[PET-OMat-S (machine-learned potential)] PtSn3S7Se in R3m: elastic stiffness constant C44 = 25.29 GPa, Hill-averaged Poisson ratio = 0.246, longitudinal acoustic velocity (polycrystalline average) = 3.848 km/s, shear sound speed (polycrystalline) = 2.233 km/s, θ_D from the mean sound velocity = 255.2 K
[PBEsol] Ca₃NF₃ in No. 221: elastic stiffness constant C44 = 46.63 GPa, Hill-averaged Poisson ratio = 0.220, longitudinal acoustic velocity (polycrystalline average) = 7.260 km/s, shear sound speed (polycrystalline) = 4.352 km/s, θ_D from the mean sound velocity = 575.9 K
[PBEsol] RbMgAsBr₆ in No. 149: elastic stiffness constant C44 = 5.72 GPa, maximum phonon frequency at Γ (simulation cell) = 268.1 cm⁻¹, Hill-averaged Poisson ratio = 0.312, longitudinal acoustic velocity (polycrystalline average) = 2.525 km/s, shear sound speed (polycrystalline) = 1.319 km/s, θ_D from the mean sound velocity = 135.0 K
[HSEsol] ZnZrRuRh in F-43m: elastic stiffness constant C44 = 91.52 GPa, Hill-averaged Poisson ratio = 0.319, longitudinal acoustic velocity (polycrystalline average) = 5.609 km/s, shear sound speed (polycrystalline) = 2.894 km/s, θ_D from the mean sound velocity = 391.9 K